Computed values

We ran vdW-DF on LaAgCu (P-6m2) and found that its cell volume per atom is 24.4 Å^3/atom.
When ordered W0.5Mo0.5O2 (Cm) is calculated with PET-OMat-S+D3(BJ) (machine-learned potential), the cell volume per atom is 11.6 Å^3/atom.